Computed values

Cu3Ag6Pd3Sn4 (space group Cm) by GAM (remark: doubtful: it includes the strain energy of another functional's geometry) → Cu3Ag3Sn2–Ag3Pd3Sn2 mixing energy (Pmm2 endmembers as reference) -13.17 meV atom⁻¹
Sn4Pd5Ag6Cu (space group Fmm2) by r²SCAN+rVV10 (remark: doubtful: it includes the strain energy of another functional's geometry) → Cu3Ag3Sn2–Ag3Pd3Sn2 mixing energy (Pmm2 endmembers as reference) -13.33 meV atom⁻¹